Calculated properties

Q: What does r2SCAN + spin-orbit coupling give for holes in Y4N2Te2S in C2/m (remark: The undoped crystal's own electrons and holes change the coefficient by 10 μV/K or more up to 10¹⁸ per cm³ at 900 K, and the second set's often at heavier doping and lower temperature too. Those values hang on the gap, and on giving electrons and holes the same relaxation time. r2SCAN usually makes a gap too narrow. HSE06 gives these bands a gap of 1.51 eV)?
A: The maximum power factor divided by relaxation time at room temperature is 7.7 ×10¹⁰ W/(m K² s), the maximum power factor divided by relaxation time at 600 K is 16 ×10¹⁰ W/(m K² s) and the maximum power factor divided by relaxation time at 900 K is 28 ×10¹⁰ W/(m K² s).

Task: estimate the r2SCAN + spin-orbit coupling result for holes in Zn2SnSiAs4 in I-42m, #121 (remark: The undoped crystal's own electrons and holes change the coefficient by 10 μV/K or more up to 10¹⁹ per cm³ at 600 K and up to 10¹⁹ at 900 K, and the second set's often at heavier doping and lower temperature too. Those values, of which some even have their sign reversed, hang on the gap, and on giving electrons and holes the same relaxation time. r2SCAN usually makes a gap too narrow. HSE06 gives these bands a gap of 0.69 eV).
Answer: maximum power factor divided by relaxation time at room temperature 9.2 ×10¹⁰ W/(m K² s), maximum power factor divided by relaxation time at 600 K 36 ×10¹⁰ W/(m K² s) and maximum power factor divided by relaxation time at 900 K 72 ×10¹⁰ W/(m K² s)

Q: What does r2SCAN + spin-orbit coupling give for electrons in the conduction band of Mg3PtO2(BO3)2 in C2/m, #12 (remark: The electrons are so heavy that they may hop rather than move in bands, which the calculation assumes)?
A: The maximum power factor divided by relaxation time at room temperature is 12 ×10¹⁰ W/(m K² s), the maximum power factor divided by relaxation time at 600 K is 16 ×10¹⁰ W/(m K² s) and the maximum power factor divided by relaxation time at 900 K is 17 ×10¹⁰ W/(m K² s).

Task: estimate the HSE06 + spin-orbit coupling result for holes in hexagonal La2O2S in P-3m1.
Answer: maximum power factor divided by relaxation time at room temperature 9.7 ×10¹⁰ W/(m K² s), maximum power factor divided by relaxation time at 600 K 25 ×10¹⁰ W/(m K² s) and maximum power factor divided by relaxation time at 900 K 39 ×10¹⁰ W/(m K² s)

Q: What does HSE06 + spin-orbit coupling give for electrons in stibioclaudetite (SbAsO3) in P21/c?
A: The maximum power factor divided by relaxation time at room temperature is 8.2 ×10¹⁰ W/(m K² s), the maximum power factor divided by relaxation time at 600 K is 19 ×10¹⁰ W/(m K² s) and the maximum power factor divided by relaxation time at 900 K is 27 ×10¹⁰ W/(m K² s).

Q: What does HSE06 + spin-orbit coupling give for electrons in the conduction band of CuInSiTe4 in I-4, #82?
A: The maximum power factor divided by relaxation time at room temperature is 12 ×10¹⁰ W/(m K² s), the maximum power factor divided by relaxation time at 600 K is 35 ×10¹⁰ W/(m K² s) and the maximum power factor divided by relaxation time at 900 K is 60 ×10¹⁰ W/(m K² s).

Q: What does HSE06 + spin-orbit coupling give for electrons in the conduction band of Li4P4O8N4H4·4H2O in P-1, #2?
A: The maximum power factor divided by relaxation time at room temperature is 3.2 ×10¹⁰ W/(m K² s), the maximum power factor divided by relaxation time at 600 K is 8.8 ×10¹⁰ W/(m K² s) and the maximum power factor divided by relaxation time at 900 K is 15 ×10¹⁰ W/(m K² s).

Task: estimate the r2SCAN + spin-orbit coupling result for holes in Ge4TeSe3 in R3m, #160 (remark: The undoped crystal's own electrons and holes change the coefficient by 10 μV/K or more up to 10¹⁸ per cm³ at 300 K, up to 10¹⁹ at 600 K and up to 10²⁰ at 900 K, and the second set's often at heavier doping and lower temperature too. Those values hang on the gap, and on giving electrons and holes the same relaxation time. r2SCAN usually makes a gap too narrow. HSE06 gives these bands a gap of 0.21 eV).
Answer: peak relaxation-time-normalized power factor at room temperature with S at least 100 μV K⁻¹ in absolute value 9.9 ×10¹⁰ W/(m K² s)

Q: What does r2SCAN + spin-orbit coupling give for holes in triclinic Sn2P2O7 (remark: The holes are so heavy that they may hop rather than move in bands, which the calculation assumes)?
A: The maximum power factor divided by relaxation time at room temperature is 2.8 ×10¹⁰ W/(m K² s), the maximum power factor divided by relaxation time at 600 K is 2.8 ×10¹⁰ W/(m K² s) and the maximum power factor divided by relaxation time at 900 K is 3.8 ×10¹⁰ W/(m K² s).

Q: What does HSE06 + spin-orbit coupling give for electrons in the conduction band of AgPS3 in C2/m, #12?
A: The maximum power factor divided by relaxation time at room temperature is 5.8 ×10¹⁰ W/(m K² s), the maximum power factor divided by relaxation time at 600 K is 16 ×10¹⁰ W/(m K² s) and the maximum power factor divided by relaxation time at 900 K is 26 ×10¹⁰ W/(m K² s).

Q: What does HSE06 + spin-orbit coupling give for electrons in the conduction band of SrCaGeS4 in P2_1/m, #11?
A: The maximum power factor divided by relaxation time at room temperature is 10 ×10¹⁰ W/(m K² s), the maximum power factor divided by relaxation time at 600 K is 25 ×10¹⁰ W/(m K² s) and the maximum power factor divided by relaxation time at 900 K is 38 ×10¹⁰ W/(m K² s).

Q: What does HSE06 + spin-orbit coupling give for electrons in the conduction band of 3R-AgScO2?
A: The peak relaxation-time-normalized power factor at 600 K with S at least 100 μV K⁻¹ in absolute value is 13 ×10¹⁰ W/(m K² s).